* U2Al [C2/m], (201) surface: DFT-r2SCAN γ_surf 1.39 J m⁻²
* Dy2Ir2Zn(011) surface [Immm]: DFT-r2SCAN γ_surf 1.52 J m⁻²